DFT results

1. monoclinic HfO$_2$(010) sandwiched between TiN(001) electrodes with an excess of 3.7 O atoms/nm², Hf atom (bonded to 6 O at 1.99 to 2.21 Å; bonded to the added O; 3.1 Å into the monoclinic HfO2(010) from the electrode's outer plane) at interstitial O (1.7 Å into the monoclinic HfO2(010) from the electrode's outer plane) in a stack: PBEsol ΔSCF on r²SCAN geometries (remark: atoms' shifts narrowly missed their lab check; one small model of the interface; includes a wider rearrangement of the stack; the shift's zero is unsure by a few tenths of an eV; the frozen core made Hf's shifts 21% too large in test molecules) ΔE$_B$(Hf 4f) with respect to the mean E$_B$ 3 to 5.5 Å from the metal in monoclinic HfO$_2$(010) without the defect -0.29 eV, initial-state Hf 4f binding-energy shift with respect to the mean peak position 3–5.5 Å from the metal in monoclinic HfO$_2$(010) without the defect -0.11 eV, Hf 4f final-state shift relative to the mean line of defect-free monoclinic HfO$_2$(010) between 3 and 5.5 Å from the metal -0.18 eV
2. zircon-type HfSiO$_4$, La$_{Hf}$, charge -1, atom: Hf with 8 O at 2.10 to 2.38 Å, 3.6 Å from the defect: PBEsol ΔSCF on r²SCAN geometries (remark: such values missed their lab check, which had only other elements; the frozen core may make Hf's shifts 10 to 20% too large) Hf 4f core-level binding energy shift from the defect-free crystal -0.30 eV
3. m-HfO$_2$, V$_{O}$-V$_{Hf}$ pair, charge -2, on the O site with 3 Hf at 2.04 to 2.14 Å, atom: Hf with 7 O at 2.00 to 2.34 Å, 3.3 Å from the defect: PBEsol ΔSCF on r²SCAN geometries (remark: such values missed their lab check, which had only other elements; the frozen core may make Hf's shifts 10 to 20% too large) Hf 4f core-level binding energy shift from the defect-free crystal -0.76 eV
4. HfO$_2$/SiO$_2$/Si(001) stack with Al doping in the dielectric, Hf atom (bonded to 7 O at 2.09 to 2.34 Å; 4.9 Å into the amorphous HfO2 from the SiO2/HfO2 interface nearest the channel's upper face) in a stack: r²SCAN ΔSCF on HSE06 geometries (remark: atoms' shifts narrowly missed their lab check; one small model of the interface; a final state kept from drawing electrons into an empty level; the frozen core made Hf's shifts 21% too large in test molecules) ΔE$_B$(Hf 4f) referenced to the average line position inside the a-HfO$_2$ layer 0.07 eV